- FeCo$_3$B$_4$ in Pm, neutral Co vacancy defect (site 2 of 3), 32-atom cell: PBEsol average DOS within approximately ±0.4 eV of the Fermi level 0.608 states/eV per atom, spin polarization near the Fermi level -20.56 %, total magnetization of the cell 2.743 μB, largest on-site spin moment 0.769 μB